Calculated properties

* amorphous In-Ga oxide (In:Ga = 1:1), O atom (neighbours Ga at 1.85 Å (which has 5 O), In at 2.07 Å (5 O), In at 2.09 Å (6 O)), defect-free, quenched sample 2, 1 eV broadening, energy scale calibrated to ZnO's measured peak: r²SCAN with half a core hole (remark: not checked against measurements; a learned potential made the glass) O K-edge XAS peak cross-section (1st of 3 peaks) 0.92 Mb, σ$_{peak}$ (O K-edge, 2nd of 3 peaks) 0.93 Mb, absolute height of the 3rd of 3 oxygen K-edge absorption peaks 0.54 Mb
* amorphous In-Ga-Zn oxide (In:Ga:Zn = 1:3:6), O atom (neighbours Zn at 1.91 Å (which has 3 O), Zn at 1.96 Å (5 O), In at 2.08 Å (4 O); 2.77 Å from the defect) at an O vacancy (charge 0; the missing O was bonded to 1 In, 1 Ga and 2 Zn; nearest metals Ga at 1.7 Å, Zn at 1.7 Å, Zn at 1.9 Å, In at 2.8 Å and Ga at 3.5 Å), 1 eV broadening, energy scale calibrated to ZnO's measured peak: r²SCAN with half a core hole (remark: not checked against measurements; a learned potential made the glass) O K-edge XAS peak cross-section (1st of 3 peaks) 1.07 Mb, σ$_{peak}$ (O K-edge, 2nd of 3 peaks) 0.53 Mb, absolute height of the 3rd of 3 oxygen K-edge absorption peaks 0.50 Mb
* amorphous InGaZnO$_{4}$ (a-InGaZnO$_{4}$), O atom (neighbours Ga at 1.89 Å (which has 4 O), Ga at 1.90 Å (4 O), In at 2.28 Å (6 O)), defect-free quenched configuration #5, spectral broadening 1 eV, measured ZnO peak used as the energy calibration standard: LAK with a full core hole on r²SCAN geometries (remark: not checked against measurements; a learned potential made the glass) O K-edge XAS peak cross-section (1st of 3 peaks) 1.18 Mb, σ$_{peak}$ (O K-edge, 2nd of 3 peaks) 1.02 Mb, absolute height of the 3rd of 3 oxygen K-edge absorption peaks 0.35 Mb
* amorphous phase of In-Ga-Zn-O with 5:1:6 cation stoichiometry, O atom (neighbours In at 2.13 Å (which has 6 O), In at 2.20 Å (6 O), In at 2.25 Å (6 O), In at 2.30 Å (6 O)), quench 3, defect-free, rearranged to lower energy, 1 eV broadening, energies calibrated to expt. ZnO peak: r²SCAN with a full core hole (remark: not checked against measurements; a learned potential made the glass) O K-edge XAS peak cross-section (1st of 3 peaks) 1.17 Mb, σ$_{peak}$ (O K-edge, 2nd of 3 peaks) 0.69 Mb, absolute height of the 3rd of 3 oxygen K-edge absorption peaks 0.84 Mb
* amorphous Ga$_{2}$O$_{3}$ (a-Ga$_{2}$O$_{3}$), O atom (neighbours Ga at 1.86 Å (which has 4 O), Ga at 1.87 Å (4 O), Ga at 1.89 Å (5 O)), defect-free quenched configuration #1, spectral broadening 1 eV, measured ZnO peak used as the energy calibration standard: r²SCAN with a full core hole (remark: not checked against measurements; a learned potential made the glass) peak photoabsorption cross section in the single-peaked O K-edge spectrum 1.14 Mb
* amorphous phase of In-Ga-Zn-O with 1:2:1 cation stoichiometry, O atom (neighbours Ga at 1.84 Å (which has 5 O), Ga at 1.87 Å (5 O), In at 2.08 Å (5 O)), defect-free quenched configuration #3, spectral broadening 1 eV, measured ZnO peak used as the energy calibration standard: r²SCAN with half a core hole (remark: not checked against measurements; a learned potential made the glass) O K-edge XAS peak cross-section (1st of 4 peaks) 0.98 Mb, σ$_{peak}$ (O K-edge, 2nd of 4 peaks) 0.82 Mb, absolute height of the 3rd of 4 oxygen K-edge absorption peaks 1.04 Mb, O K-edge absorption cross section at the 4th of 4 peaks 0.80 Mb
* amorphous In-Ga-Zn oxide (In:Ga:Zn = 4:1:1), mean spectrum of 32 random O atoms, defect-free, 1 eV broadening, energy scale calibrated to ZnO's measured peak: LAK with a full core hole on r²SCAN geometries (remark: not checked against measurements; a learned potential made the glass) O K-edge XAS peak cross-section (1st of 2 peaks) 0.91 Mb, σ$_{peak}$ (O K-edge, 2nd of 2 peaks) 0.73 Mb
* amorphous phase of In-Ga-Zn-O with 1:1:4 cation stoichiometry, O atom (neighbours Ga at 1.91 Å (which has 4 O), Ga at 1.91 Å (4 O), Zn at 2.08 Å (4 O), In at 2.31 Å (5 O)), defect-free quenched configuration #2, spectral broadening 1 eV, measured ZnO peak used as the energy calibration standard: r²SCAN with a full core hole (remark: not checked against measurements; a learned potential made the glass) peak photoabsorption cross section in the single-peaked O K-edge spectrum 1.37 Mb